Calculated properties

[HSE06-D3(BJ)//r²SCAN+rVV10] otherwise clean Si(001)-2×1, strained by −1.5% in its plane, reaction SiH3* → SiH2* + H* (decomposition of an adsorbed fragment; the group's H moves to a surface Si atom that is three or more bonds from its site, and its Si atom bonds to a surface Si atom that is two bonds from its site) at the two atoms of one dimer (Si-SiH3 and Si-H), 2.29 nm² cell (remark: r2SCAN+rVV10 missed its lab check on barriers; a bare dimer is flat rather than buckled in some state; a spin crossing wasn't calculated; its electronic state is in doubt): reaction barrier = 1.12 eV, energy barrier of the reverse step = 1.69 eV
[rev-vdW-DF2//r²SCAN+rVV10] amorphous SiO2 with 4.1 F/nm², ligand transfer F* + CCl4 → Cl* + CFCl3, which hands Cl to a top Si atom (originally bonded to 3 O and 1 F), 1.45 nm² cell (remark: r2SCAN+rVV10 missed its lab check on barriers; a higher saddle may lie on the way; one patch of a glass that a learned potential made; the saddle covers only part of the step; the saddle may be that of another motion; the surface is metastable, as it has a lower form): Ea from the adsorbed state = 2.22 eV, energy of the TS referenced to the separated reactants = 1.80 eV, reverse activation energy from the adsorbed products = 1.49 eV, maximum energy climb along the path through desorption, from any state to a later one = 2.22 eV